Calculations on perovskite CaTiO3 with 4 La for Ca and 4 Sc for Ti in 8 formula units (one quasi-random cell, stress-free, space group P1, pseudocubic axes a ≤ b ≤ c, single domain at 0 K and fixed strain) with r2SCAN+rVV10 with PBEsol's Born charges and ε∞ (remark: this method missed its lab check; the perovskite cell's tilts and polarity may come from its cation order; functionals disagree over twofold along one direction; the cell is polar, so this may be a frozen ferroelectric's response; r2SCAN+rVV10 overestimates undoped CaTiO3's permittivity) yield a smallest principal value of the zero-frequency dielectric tensor of 43.7, an intermediate principal static dielectric constant of 66.9 and an ε_static (largest eigenvalue) of 158.
Calculations on Zn in solid solution in Os in P6_3/mmc with PBEsol on r2SCAN geometries (remark: the same calculation in r2SCAN missed its lab check on differences between solutes) yield an equilibrium activation energy for diffusion by the vacancy mechanism, relative to its most stable site of 6.09 eV.
With hybrid DFT (HSE06), we obtain for an O vacancy holding one H in amorphous In-Y oxide (In:Y = 5:1) (mean over sites, Fermi level at the conduction band minimum, against ½O2 and ½H2) (remark: a learned potential made the glass; not checked against measurements) a defect formation energy E^f[X^q] for q = +1 of 3.22 eV.
With r2SCAN+rVV10, we obtain for ZnEt2 adsorbed on bare anatase TiO2(001) (undissociated, 0.78 molecules/nm²) (remark: the real surface's reconstruction is left out; the surface is metastable, as it has a lower form; at best metastable, as a reacted form is lower in r2SCAN+rVV10; a bond of the surface opens) a deformation energy of the surface of 0.90 eV, a molecular deformation energy on adsorption of 1.47 eV, an interaction energy between the deformed adsorbate and the deformed surface of -4.01 eV and a nonlocal dispersion component of E_ads of -0.44 eV.
Calculations on CH3CH(CH3)NCHCNC(CH3)CH3 on the mixed cobalt/silicon-terminated CoSi2 (110) surface with rev-vdW-DF2 yield a total net Bader charge summed over the adsorbate atoms of -1.69 e, a work function shift on adsorption at 1 adsorbate per 1.62 nm² of -0.87 eV and a harmonic ν_max of the adsorbate of 3060 cm-1.
Calculations on N-covered W(110) at a coverage of 4.7 N atoms/nm², starting from the clean surface (0.85 nm² slab cell) with r2SCAN+rVV10 (remark: from a provisional projection) yield a mean ICOHP for N-W pairs where the added N binds to 3 W of -5.52 eV and a mean ICOBI per N–W bond, added N with 3 W neighbors of 0.77.
With HSE06 ΔSCF on r2SCAN+rVV10 geometries, we obtain for a C atom (bonded to O and Co; one of 2 alike) of intact adsorbed CoCp(CO)2 on dried amorphous SiO2, with strained, exposed Si and 1.4 free OH per nm² (coverage 0.69 per nm²) (remark: its lab check passed, but had no case like this; one small patch, and a learned potential made the glass; the surface is metastable, as it has a lower form; at best metastable, as a reacted form is lower; less sure, as electrons probably drifted into a level that the hole pulls down) a C 1s core-level binding energy (CLBE, from the surface's pre-adsorption vacuum level, aligned to one measured peak) of 294.45 eV.
With harmonic transition-state theory on r2SCAN+rVV10//rev-vdW-DF2, we obtain for the dissociation of adsorbed CH3OH to adsorbed CH3 and OH on the Rh(111) surface with CH2CHCH2 preadsorbed at a coverage of 3.0 nm⁻² (slab cell with a surface area of 1.01 nm²) (remark: the same calculation in rev-vdW-DF2 missed its lab check on clean surfaces' barriers; a lower path, on which other bonds change too, may exist; the slab's lower magnetic state isn't used) a base-10 logarithm of the forward reaction rate constant in s⁻¹ at 200 °C of -8.7, a base-10 logarithm of the forward reaction rate constant in s⁻¹ at 300 °C of -5.2, a base-10 logarithm of the forward reaction rate constant in s⁻¹ at 400 °C of -2.6, a log10 of the reverse rate constant in s⁻¹ at 300 °C, per site at unit coverages of -7.6 and a common logarithm of the reaction probability per surface collision from the gas phase at 300 °C, layer blocking not included of -15.3.
Calculations on Sb_2/1T-SnS2 (monolayer) (not reacted with the substrate) with DFT (PBEsol) (remark: the same calculation in r2SCAN+rVV10 missed its lab check) yield a flat-lying to heaped or upright conversion energy of 0.43 eV.
With ωB97M-V//ωB97X-D3(BJ), we obtain for the gas-phase ligand transfer SiHCl3 + Si(CH3)3N(CH3)2 → SiCl3N(CH3)2 + SiH(CH3)3 an Eckart tunnelling factor κ at 100 °C for the highest TS of 1, an Eckart tunnelling factor κ at 200 °C for the highest TS of 1, an Eckart tunnelling factor κ at 300 °C for the highest TS of 1 and an Eckart tunnelling factor κ at 400 °C for the highest TS of 1.
Calculations on the Mn_Ga-F_i associate in alpha-GaN (charge +1, spin 1, about Cs symmetry, nucleus: N with 1 Mn at 1.90 Å and 3 Ga at 1.97 to 2.10 Å, 1.9 Å from the atom with the most spin, mean of 2 alike) with hybrid DFT (HSE06) (remark: may be spin-contaminated) yield a l = 1 component of the spin population in the atom's PAW sphere of -0.161 electrons.
With DFT (r2SCAN), we obtain for an extra Br atom at the dangling bond of a C atom bound to three Si atoms near the interface of SiO2 on the (0001) and (000-1) faces of 4H-SiC (d = 0.9 Å into 4H-SiC, interface 2: SiO2/C-face 4H-SiC(000-1)) (remark: one site in one model; one charge is only metastable; a lower structure may be missing; its depth differs with its charge; the same calculation in HSE06 missed its lab check) a +1/0 CTL referenced to the 4H-SiC VBM of -0.02 eV.
Calculations on the band of the C-H stretch of CH3 bonded to N (the highest in wavenumber of 3 such; 2 modes per cell) at the reacting site after the step N-H* + Hf(NMe2)4 → N-Hf(NMe2)3* + HNMe2 on amorphous Si3N4 with 4.3 NH2 and 4.3 NH per nm² (1.2 nm² cell) with DFT (PBEsol) (remark: not checked against measurements; one small patch, and a learned potential made the glass; the product may have lower forms) yield a surface-normal component of the infrared intensity per cell of 4.7 km/mol.
With r2SCAN+rVV10, we obtain for the reaction Si2Cl6(g) → SiCl3* + SiCl3* (dissociative adsorption; the two halves go to opposite ends of two neighbouring dimers) at whichever two nearby dimer atoms give the lowest path (bare Ge and bare Ge) on clean Ge(001)-2×1 (2.56 nm² cell) (remark: not checked against measurements) a product energy referenced to the separated reactants of -2.18 eV.
With HSE06+D3(BJ)//r2SCAN+rVV10, we obtain for Pd_6/1T-PtSe2 (monolayer) (most stable cluster geometry obtained, surface reaction not included) (remark: the same calculation in r2SCAN+rVV10 missed its lab check; rests on an intact structure that is metastable against reacting with the surface) an energy gain per atom on clustering of isolated adatoms (positive if clustering is favorable) of 0.32 eV, an E_bind per atom, free-atom reference (positive = stable) of 2.64 eV and an energy cost of dividing into two surface-bound clusters with 4 and 2 atoms of 0.76 eV.
Calculations on polar orthorhombic (Pca21) HfO2 with Y on 6.25% of the cation sites and compensating vacancies on 1.56% of the O sites ((001) film at 0% biaxial strain, one quasi-random Hf30Y2O63 cell, uniform polarization reversal with oxygen crossing the cation planes, through Pbcm) with DFT-LDA (remark: the same calculation in r2SCAN+rVV10 missed its lab check; real films switch at far lower fields) yield a theoretical intrinsic coercivity from the steepest slope of the polarization-reversal path, forward of 19.4 MV/cm and an intrinsic coercive field from the maximum slope of the switching path, backward of 19.1 MV/cm.
With transition-state theory on rev-vdW-DF2//r2SCAN+rVV10, we obtain for the reaction SiH3CH3(g) → SiH2CH3* + H* (dissociative adsorption) at two top atoms that face each other across a trough (bare Si and bare Si) on otherwise H-saturated Si(110) (in-plane supercell area 1.25 nm²) (remark: r2SCAN+rVV10 missed its lab check on barriers) a log10(rate/s⁻¹) per free site from the gas at 1 Torr, 400 °C of 4.0, a log10(rate/s⁻¹) per free site from the gas at 1 Torr, 600 °C of 3.5, a log10(rate/s⁻¹) per free site from the gas at 1 Torr, 800 °C of 3.2 and a log10(rate/s⁻¹) per free site from the gas at 1 Torr, 1000 °C of 3.1.
With HISS, we obtain for the Ca_Ga defect in β-Ga2O3 in C2/m (Ga sublattice position coordinated by 6 O atoms, mean separation 2.00 Å, total spin magnetization 1 μB (charge state 0), 0 μB (charge state -1)) (remark: this method missed its lab check) a (0/-) defect level above the top of the valence band of 1.39 eV and a (0/-) defect level below the bottom of the conduction band of 4.00 eV.
With r2SCAN+rVV10, we obtain for AlN in the flat-layer P6_3/mmc-type hexagonal structure (planarity imposed), with Li on 4.17% and Ta on 4.17% of cation sites (σ = 0, single SQS configuration, Al44Li2Ta2N48) (remark: not checked against measurements) an energy relative to the wurtzite-type (B4) structure of 153.6 meV per formula unit.
Calculations on heavily carbon-doped GaSb (F-43m, 1.1×10²¹ dopant atoms/cm³ on 6.25% of the antimony sites) (periodic doping, neutral charge state, lattice vectors held at pristine r2SCAN+rVV10 values, SOC off) with TASK on r2SCAN geometries (remark: the same calculation in HSE06 missed its lab check) yield a calculated Eg(charged) − Eg(neutral) for the undoped host with as many holes in jellium of 0.002 eV, an absorption-edge upshift ΔE (undoped host + jellium, same hole concentration p) of 0.732 eV, an optical effective mass of the undoped host with the same number of holes in a jellium background of 0.336 m_e and an unscreened Drude plasma frequency of the pure host with equivalent jellium-compensated hole doping of 2.12 eV.
With ωB97M-V/SMD//B3LYP-D4, we obtain for Si–N bond cleavage by aqueous H2PO4⁻ in the silicon nitride cluster model Si(NHSiH3)F2-NHSiH3 (1 M etchant, 3 more waters treated explicitly, associative channel) (remark: this method missed its lab check; the change with temperature is unreliable; ωB97M-V's Si-N barriers are far below those from measured etch rates) an overall free-energy barrier ΔG‡ (80 °C, largest climb from the reactants or any earlier minimum) of 49.1 kJ mol⁻¹, a log10 of the Eyring rate constant per bond (s⁻¹) at 80 °C and 1 M etchant of 5.6, an overall free-energy barrier ΔG‡ (160 °C, largest climb from the reactants or any earlier minimum) of 65.0 kJ mol⁻¹ and a log10 of the Eyring rate constant per bond (s⁻¹) at 160 °C and 1 M etchant of 5.1.
Calculations on the reaction O-ZrCl3* + H2O → O-ZrCl2(OH)* + HCl (co-reactant's ligand exchange; following O-H* + ZrCl4 → O-ZrCl3* + HCl; the grafted Zr is bonded to two O and one OH of the surface) on hydroxylated monoclinic HfO2(-111), with 2.3 terminal OH and 2.3 bridging OH per nm² (1.31 nm² cell) with RPBE//r2SCAN+rVV10 (remark: r2SCAN+rVV10 missed its lab check on barriers; a higher saddle may lie on the way; the barrier may be largely the molecule's release from another site) yield an intrinsic activation energy (adsorbed state to transition state) of 1.20 eV, a transition-state energy relative to the separated reactants of 0.44 eV, a reverse activation energy relative to the adsorbed products of 0.06 eV and a maximum rise in energy from any state to a later one on the full reaction and desorption profile of 1.20 eV.
With harmonic transition-state theory on RPBE//rev-vdW-DF2, we obtain for the TaF5* + Si* → TaF4* + SiF* step on Si-terminated TaSi2(10-12) bearing a Si precoverage of 11.8 atoms per nm² (slab cell with a surface area of 1.53 nm²) (remark: the surface itself rearranges; the barrier may be too low, as DFT didn't follow the whole path; DFT didn't follow the whole path; may be too fast, as any rise to the separated fragments isn't counted) a log10(kf/s⁻¹) at 200 °C, per site at unit coverages of 2.5, a log10(kf/s⁻¹) at 300 °C, per site at unit coverages of 4.2 and a log10(kf/s⁻¹) at 400 °C, per site at unit coverages of 5.5.
Calculations on Re on B's site in Al7BN8 in Cm (an ordered alloy) with DFT (r2SCAN) (remark: this charge state isn't settled) yield a net atomic charge of Re from Bader analysis, defect charge state -1 of 0.87 e.
Calculations on an ordered monolayer of the sulfonic acid C10H5F17O3S (R-SO3H → RSO3* + H*, R = 1H,1H,2H,2H-perfluorodecyl, H* on a surface anion) on clean α-Al2O3(1-102) surface (areal density 3.08 nm⁻², 3-molecule supercell) with r2SCAN+rVV10 on rev-vdW-DF2 geometries (remark: not checked against measurements) yield a monolayer formation energy per molecule from the uncoated substrate and the vapor (negative values favorable) of -4.39 eV.
Calculations on the reaction H(surface) + HBr(g) → Br(surface) + H2(g) on diamond(100)-(2×1), with one H on each dimer atom, after replacing 1.0 H per nm² by Br (1.01 nm² slab cell) with RPBE//r2SCAN+rVV10 (remark: r2SCAN+rVV10 missed its lab check on metals) yield a mean ΔE_rxn from zero up to this coverage of 0.92 eV.
With HSE06+rVV10 on r2SCAN+rVV10 geometries, we obtain for one Sn atom on a free-standing 1H-MoSe2 sheet with an O impurity on one Se site of the upper surface (where the adatom comes to rest from above, 2D periodic sheet model with 81 atoms) an E_HOMO vs. vacuum level on the side with the atom of -4.39 eV and an energy of the lowest unoccupied state referenced to the atom-side vacuum level of -3.90 eV.
Calculations on the removal of one surface atom as H2O(g) on bare ZrO2(001) (monoclinic, rearranged, 5.6 HF adsorbed per nm²) (1.07 nm² slab cell) with rev-vdW-DF2//r2SCAN+rVV10 (remark: not checked against measurements; a rebuilt layer, which a real surface needn't reach; an upper bound) yield a removal energy at the easiest site found, with any ligands taken from the surface of 1.15 eV.
Calculations on O diffusion along the Σ13 (431)[-111] symmetric tilt grain boundary in fcc Cu with DFT (PBEsol) (remark: the same calculation in r2SCAN missed its lab check) yield a segregation energy from the Cu lattice interior, most stable bulk site as reference (negative = stable segregation) of -1.24 eV.
Calculations on rhombohedral (R3m) InGaZnO4 in which 4% of the In is replaced by Sb ([Sb] = 4.9×10²⁰ cm⁻³) (layered Ga/Zn ordering, periodically repeated neutral impurities, r2SCAN lattice of the pure host crystal, spin-orbit coupling not included) with DFT (r2SCAN) (remark: not checked against measurements; the conduction band edge is ill-defined) yield a ΔE of the lowest split CBM level (doped minus undoped) of -0.473 eV, a Bloch spectral weight of the lowest-lying level of the split CB edge of 51 %, a doping-induced energy shift of the second level from the bottom of the split CB edge manifold of 0.412 eV and an unfolding weight of the second CBM sublevel in order of increasing energy of 48 %.
With HSE06 on r2SCAN+rVV10 geometries, we obtain for H-MoTe2 (one layer) on a polar CuGaP2Se6 monolayer substrate (√3×√3 on 1×1 cells, rotated by 30°, the polar layer strained to fit, the polar layer's dipole towards H-MoTe2, which lies on its side with the Cu) (remark: not checked against measurements; the polarity is only the starting one, as the polar layer doesn't keep both) a valence band top relative to E_vac on the upper side, at the folded-zone Γ point of the supercell of -5.226 eV, a VBM weight on layer 1 from the bottom of 0.00 %, a VBM weight on layer 2 from the bottom of 100 %, a conduction band minimum relative to the vacuum above (at K in the supercell's folded zone) of -3.944 eV, a CBM weight on layer 1 from the bottom of 96 % and a CBM weight on layer 2 from the bottom of 4 %.
Calculations on C diffusion along the Cu(111)/Ti(0001) coincidence interface (4:3 surface cells in registry, relative rotation 30°, titanium strained by -0.6% and -0.6%) with RPBE (remark: the same calculation in r2SCAN missed its lab check; an idealized interface; the defect probably lies lower away from the interface) yield a relative energy of interstitial C, referenced to the most stable C state there of 0.00 eV.